First-principles data

1. IrPt2NiSi2 (R-3m), at 4 GPa: LDA volume 14.2 Å³/atom
2. BaSrZrSnO6 (F-43m), ε_[001] = +3%, uniaxial: rigid-ion Morse (force field) volume 14.4 Å³/atom
3. HfSSe, free-standing 2D crystal, biaxial strain ε∥ = -1%: PBEsol (remark: without LO-TO splitting) highest zone-center phonon frequency 316 cm-1
4. In8As5Sb3 (Pm): PET-MAD-S 1.6 (machine-learned potential) formation energy -0.30 eV/atom
5. PtTe2, free-standing 2D crystal: r2SCAN hole mass (harmonic mean over directions) 0.468 m_e, mean in-plane Young's modulus of the sheet 69.00 N/m
6. Nb3Zn (Pmm2): PBEsol density of states within about 0.2 eV of the Fermi level 0.949 states/eV per atom
7. ThTc2Si2 (I4/mmm): r²SCAN+SOC volume 17.8 Å³/atom
8. Sn2ZnS3 (P-3m1): r2SCAN density 5.111 g/cm³, mean distance to the nearest neighbour 2.746 Å, lattice constant a 3.921 Å, lattice constant c 9.735 Å, mean distance from the S site to its 6 nearest neighbours 2.790 Å
9. HfFe6Ge6 (P6/mmm), ↑↓↑↓ spin stacking of (0001) planes: PBEsol net magnetic moment 0.00 μB/atom
10. Cd2HgZnTe4 (P3m1), 40% unlike-species pairs, P3m1 ordering: PBEsol computed band gap 0.15 eV
11. BiInAsSb (R3m): MACE-MPA-0 (machine-learned potential) formation energy 0.06 eV/atom
12. cubic double perovskite Sr2CaWO6: PW91 (remark: doubtful: it includes the strain energy of another functional's geometry) formation energy -2.79 eV/atom
13. zinc-blende GaP, biaxially strained by -3% in the (001) plane: PBE density 4.160 g/cm³, mean distance to the nearest neighbour 2.356 Å, shortest distance from P to its first shell of neighbours 2.356 Å, longest distance from P to its first shell of neighbours 2.356 Å, strain normal to the (001) plane 2.487 %; vs expt.: unstrained GaP (F-43m): density = 4.13 g/cm³ (theoretical density)
14. Ba2CaTi3O9 (Cmm2): r2SCAN (remark: doubtful) hole mass (harmonic mean over directions) 1.267 m_e
15. MoReSn2S8 (Pmm2), ε_[001] = -0.5%, uniaxial: LDA density of states within about 0.4 eV of the Fermi level 0.345 states/eV per atom
16. NaLi2 (Fd-3m), under 2.5 GPa pressure: WC density of states within about 0.2 eV of the Fermi level 0.469 states/eV per atom
17. TlO4Cl (F-43m): LDA (remark: doubtful) hole mass (harmonic mean over directions) 2.307 m_e
18. CoPdNi (P3m1): r2SCAN computed band gap 0.00 eV
19. GeC (P3m1), biaxially strained by -4.5% in the (0001) plane: r2SCAN lattice constant a 3.081 Å, lattice constant c 26.70 Å, density 6.404 g/cm³, mean distance to the nearest neighbour 1.913 Å, shortest distance from Ge to its first shell of neighbours 1.913 Å, longest distance from Ge to its first shell of neighbours 1.970 Å
20. Sr2ZrSnO6 (I4/m), ε_[001] = -0.8%, uniaxial: PBEsol lowest optical phonon at the zone centre (negative if imaginary) -88.81 cm⁻¹, mean electronic relative permittivity 4.357, long-wavelength refractive index (mean over directions) 2.087, birefringence (extraordinary less ordinary index) 0.033
21. Ti2Nb3VN6 (Cm): r2SCAN density of states within about 0.4 eV of the Fermi level 0.386 states/eV per atom, spin polarisation near the Fermi level -11.77 %, largest spin moment on one atom 1.584 μB
22. WPt3 (I4/mmm), biaxially strained by -2.25% in the (001) plane: RPBE lowest optical phonon at the zone centre (negative if imaginary) 102.5 cm⁻¹
23. Cu2GaAlO4 (P-3m1), +3.6% biaxial strain in the (10-10) plane, other dimensions held: PBEsol mean distance to the nearest neighbour 1.927 Å, shortest distance from Ga to its first shell of neighbours 1.990 Å, longest distance from Ga to its first shell of neighbours 2.027 Å
24. MoSSe (P63mc): PBE+D3(BJ) formation energy -0.85 eV/atom
25. Ti8Al2C3N3 (P-3m1): MACE-MPA-0 (machine-learned potential) (remark: without LO-TO splitting) highest zone-center phonon frequency 662 cm-1
26. RbNbF3 (Pm-3m): MACE-MPA-0 (machine-learned potential) volume 17.9 Å³/atom
27. LiAgP2S6 (C2), biaxially strained by -0.5% in the (010) plane: PBE computed smallest direct gap 1.494 eV
28. hexagonal-diamond Ge (P63/mmc), +2.4% biaxial strain in the (0001) plane: rev-vdW-DF2 energy relative to the unstrained cell 12.56 meV/atom, mean in-plane stress, positive in tension 3.356 GPa
29. 1T-NiTe2 (P-3m1), +1.5% biaxial strain in the (10-10) plane, other dimensions held: PBE+D3(BJ) density of states within about 0.2 eV of the Fermi level 0.549 states/eV per atom, mean Fermi velocity 5.904 10⁵ m/s, energy relative to the unstrained cell 4.419 meV/atom, mean in-plane stress, positive in tension 2.136 GPa
30. Cd4S2TeSe (P4mm): rVV10 density 5.893 g/cm³, mean distance to the nearest neighbour 2.676 Å, lattice constant a 3.916 Å, lattice constant c 13.24 Å, mean distance from the Cd site to its first shell of neighbours 2.746 Å
31. Sn2Ge2SeSTe2 (Pm), biaxially strained by +3% in the (001) plane: LDA (remark: doubtful) energy relative to the unstrained cell 7.783 meV/atom
32. Sr2FeBiO6 (P4/mmm), on the lattice of Sr2FeNbO6: LAK net magnetic moment 0.47 μB/atom